## trigonal Mg$_{4}$Sn$_{2}$S$_{3}$Te$_{3}$ in P3m1
PET-MAD-S 1.6 (machine-learned potential) results
formation energy per atom: -0.95 eV/atom

## tetragonal ScPdLiAl in I$\bar{4}$m2
GGA-PBEsol results
mean atomic volume: 15.7 Å^3/atom